Simulation summary

| Crystal | Space group | Case | Method | Workfunction [eV] |
|---|---|---|---|---|
| (101) Al3ZnCo2 surface | P4/mmm, No. 123 | 10.9 Å thick film | r²SCAN+rVV10 | 4.22 |